Calculated properties

hexagonal SrKCO3F (P-6m2, No. 187), biaxially strained by +1% in the (0001) plane
functional: GGA-PBE
remark: doubtful
directional harmonic mean hole mass ⟨1/mh*⟩⁻¹: 2.043 m_0

orthorhombic BiSrO2I (Cmcm, No. 63), uniaxially strained by -1.5% along [100], zero transverse strain
functional: r²SCAN
directional harmonic mean hole mass ⟨1/mh*⟩⁻¹: 1.524 m_0

orthorhombic PbGeSSe (Pmn21, No. 31), shear strain of +4.5% between the [001] and [100] directions
functional: GGA-PBE
directional harmonic mean hole mass ⟨1/mh*⟩⁻¹: 0.493 m_0

rhombohedral BiTlSe2 (R-3m, No. 166), under 1.5 GPa pressure
functional: r²SCAN
directional harmonic mean hole mass ⟨1/mh*⟩⁻¹: 0.129 m_0
melting point: 1132 K
measured: BiTlSe2 (R-3m) at ambient pressure: melting point 720 °C

HfSn3S8 (C2/m), +1.5% biaxial strain in the (100) plane
functional: PBE+D3(BJ)
directional harmonic mean hole mass ⟨1/mh*⟩⁻¹: 0.486 m_0
ΔE vs. the undeformed cell: 4.349 meV atom⁻¹
mean in-plane stress σ∥ (positive = tensile): 2.077 GPa

Sc2InGaO6 (P-3m1), -1.5% uniaxial strain along [11-20]
functional: GGA-PBE
directional harmonic mean hole mass ⟨1/mh*⟩⁻¹: 0.674 m_0
ΔE vs. the undeformed cell: 0.642 meV atom⁻¹
uniaxial stress (tension positive): -1.085 GPa

orthorhombic SnGeO4 (Cmmm, No. 65), biaxially strained by -3% in the (010) plane
functional: WC
directional harmonic mean hole mass ⟨1/mh*⟩⁻¹: 1.403 m_0

cubic PbHfSrBaO6 (F-43m, No. 216)
functional: RPBE
remark: doubtful
directional harmonic mean hole mass ⟨1/mh*⟩⁻¹: 1.309 m_0